Computed values

We ran DFT-LDA on CsTlSiCl₅Br [Imm2, orthorhombic] (on the lattice of CsTlGeCl5Br) and found that its calculated minimum direct band gap is 2.366 eV. When Ca5Se4Te [I4/m] is calculated with r2SCAN+rVV10, the calculated minimum direct band gap is 2.786 eV. We ran HSE on SrLi₂GeS₂Se₂ [C2, monoclinic] (+2% biaxial strain in the (001) plane) and found that its calculated minimum direct band gap is 2.610 eV. We ran TASK on strontium molybdenum oxide (SrMoO₄) [C2/c, monoclinic] and found that its calculated minimum direct band gap is 3.736 eV. When Ga2AlN2P [Cm] is calculated with HISS+SOC, the calculated minimum direct band gap is 1.412 eV. When t-HfO₂ (at 2.5 GPa) is calculated with N12-SX, the calculated minimum direct band gap is 6.718 eV. In experiments on HfO2 (phase not stated) at ambient pressure, the smallest direct gap is 5.9 eV. When B₇NP₆ [I4̄m2, tetragonal] (-1.2% uniaxial strain along [001]) is calculated with HSE, the calculated minimum direct band gap is 1.235 eV, the strain energy per atom is 1.796 meV atom⁻¹ and the uniaxial stress (tension positive) is -4.358 GPa. We ran LAK on scandium aluminum nitride (Sc₂AlN₃) [I4/mmm, tetragonal] (-1% biaxial strain in the (001) plane) and found that its calculated minimum direct band gap is 1.029 eV. We ran PBE0+SOC on Ba4SbTe2I [I4/mmm] and found that its calculated minimum direct band gap is 1.721 eV. We ran PBEsol+U on copper manganese indium sulfide (CuMn₂InS₄) [I4̄2m, tetragonal] and found that its calculated minimum direct band gap is 1.455 eV. When InAl3Se4 [P63mc] (at 3 GPa) is calculated with r2SCAN+D3(BJ), the calculated minimum direct band gap is 2.205 eV. When the Li-Y-Au-Al compound LiYAuAl [F4̄3m, cubic] is calculated with WC, the calculated minimum direct band gap is 1.019 eV. When CsBrF6 [R-3m] (on the lattice of CsClF6) is calculated with DD-RSH-CAM, the calculated minimum direct band gap is 7.768 eV. When calcium lanthanum tantalum oxide (Ca₂LaTaO₆) [R3̄, rhombohedral] (+0.8% biaxial strain in the (0001) plane) is calculated with optB88-vdW, the calculated minimum direct band gap is 3.844 eV. When the Ca-Cd-Bi compound Ca₂CdBi₂ [Cmc2₁, orthorhombic] is calculated with HSE, the calculated minimum direct band gap is 0.388 eV and the hole conductivity effective mass (directional harmonic mean) is 0.073 m_0. We ran HSE on Pb₂CdO₂I₂ [C2/m, monoclinic] and found that its calculated minimum direct band gap is 3.263 eV. When SnGeSi4 [P3m1] (at 4 GPa) is calculated with HSE, the calculated minimum direct band gap is 1.049 eV. When BaSrMgB₂S₆ [Cm, monoclinic] (+1% biaxial strain in the (100) plane) is calculated with HSE, the calculated minimum direct band gap is 2.712 eV. When strontium bismuth oxide (SrBi₂O₆) [P3̄1m, trigonal] is calculated with SCAN, the calculated minimum direct band gap is 2.017 eV. When indium phosphide (InP) (+1.6% uniaxial strain along [110]) is calculated with PBEsol+D3, the calculated minimum direct band gap is 0.397 eV. Measurements on unstrained InP (zincblende, F-43m) find a band gap of 1.42 eV (direct). We ran DD-r2SCANH+SOC on MgAl₂GeO₆ [R3, rhombohedral] (on the lattice of MgAl2SnO6) and found that its calculated minimum direct band gap is 7.303 eV. We ran DD-PBE0 on rubidium calcium thorium selenide (Rb₂CaThSe₄) [P2/m, monoclinic] and found that its calculated minimum direct band gap is 3.333 eV. When zirconium titanium platinum silicide (ZrTi₂Pt₃Si₃) [P3m1, trigonal] (+2% biaxial strain in the (0001) plane, other dimensions held) is calculated with PBEsol0, the calculated minimum direct band gap is 2.832 eV. When kesterite-type Cu₂ZnSnS₄ is calculated with B1WC, the calculated minimum direct band gap is 1.214 eV. When YRhTe [F-43m] (-0.8% biaxial strain in the (111) plane) is calculated with HSE, the calculated minimum direct band gap is 0.902 eV. We ran HSE on NaLa2InTe4 [P2/m] and found that its calculated minimum direct band gap is 1.291 eV. We ran CAM-B3LYP on B₂PSb [R3m, rhombohedral] (+1.5% uniaxial strain along [0001]) and found that its calculated minimum direct band gap is 5.034 eV. We ran GGA-PBEsol on AgBiOSe [P4/nmm, tetragonal] (+1.5% biaxial strain in the (110) plane) and found that its calculated minimum direct band gap is 0.488 eV. We ran TASK on InGaPBi [Cc, monoclinic] (remark: doubtful: the gap is so narrow that the bands may be crossed or inverted) and found that its calculated minimum direct band gap is 0.064 eV. We ran HSE06+D3(BJ) on WMo₃Se₇Te [P3m1, trigonal] (at 4.5 GPa) and found that its calculated minimum direct band gap is 1.745 eV. We ran evGW@r2SCAN on sodium lanthanum selenide (NaLaSe₂) [P3̄m1, trigonal] and found that its calculated minimum direct band gap is 4.252 eV. We ran revPBE0 on TeO₃ [P6₃22, hexagonal] and found that its calculated minimum direct band gap is 2.833 eV.